{"formula": "HNSr(110) surface", "sg": "#107", "case": "d_slab = 10.6 Å", "xc": "HISS", "remark": "doubtful: it includes the strain energy of another functional's geometry", "surface energy σ [J/m^2]": 0.2}
{"formula": "calcium peroxide(010) surface", "sg": "#15", "case": "d_slab = 3.5 Å", "xc": "WC", "surface energy σ [J/m^2]": 1.1}
{"formula": "mu-Fe₇W₆(10-11) surface", "case": "d_slab = 8.0 Å", "xc": "PBEsol", "surface energy σ [J/m^2]": 3.8}
{"formula": "MoSi₄Ti(001) surface", "sg": "#12", "case": "d_slab = 7.1 Å", "xc": "PET-MAD-S 1.6 (machine-learned potential)", "surface energy σ [J/m^2]": 1.6}
{"formula": "AlIn₂N₃(11-20) surface", "sg": "#164", "case": "d_slab = 9.4 Å", "xc": "OFR2", "remark": "doubtful: it includes the strain energy of another functional's geometry", "surface energy σ [J/m^2]": 1.7}
{"formula": "CGe₄Sn₃(11-20) surface", "sg": "#156", "case": "d_slab = 10.1 Å", "xc": "WC", "remark": "doubtful: it includes the strain energy of another functional's geometry", "surface energy σ [J/m^2]": 0.6}
{"formula": "Co₃NiPt₂Si₃(11-20) surface", "sg": "#156", "case": "d_slab = 7.6 Å", "xc": "r2SCAN", "remark": "doubtful", "surface energy σ [J/m^2]": 1.8}
{"formula": "Au₄Ni(110) surface", "sg": "#87", "case": "d_slab = 13.4 Å", "xc": "WC", "remark": "doubtful: it includes the strain energy of another functional's geometry", "surface energy σ [J/m^2]": 1.4}